{"compound": "US2O9", "space_group": "No. 2", "method": "r²SCAN", "E_hull [meV atom⁻¹]": 0.0, "cohesive energy [eV/atom]": 5.05, "mass per unit volume [g cm⁻³]": 4.31, "E_form (SOC) [eV/atom]": -1.972}